{"formula": "(111)-oriented rock-salt MgO/BeO superlattice", "case": "4/2 cation-plane sequence, zero-stress P21/m structure, pseudocubic axis convention a ≤ b ≤ c", "xc": "DFT-LDA", "remark": "the same calculation in PBEsol on the r2SCAN+rVV10 structure missed its lab check", "optical permittivity along a": 3.05, "optical permittivity along b": 3.05, "optical permittivity along c": 3.05}
{"formula": "perovskite (SrHfO3)_8 cell with 1 H inserted interstitially and In occupying 1 of the Hf positions", "case": "most stable configuration found, fully relaxed, P1 symmetry, pseudocubic a ≤ b ≤ c", "xc": "DFT-LDA", "remark": "the same calculation in PBEsol on the r2SCAN+rVV10 structure missed its lab check", "optical permittivity along a": 4.41, "optical permittivity along b": 4.40, "optical permittivity along c": 4.35}